According to vdW-DF2, Cl₂ adsorbed on the bare (110) facet of Mo (coverage 0.89 per nm², reacted: split into 2 × Cl (on Mo), 1 Cl-Cl bond opened) has a shortest adsorbate–surface Cl–Mo distance of 2.58 angstrom.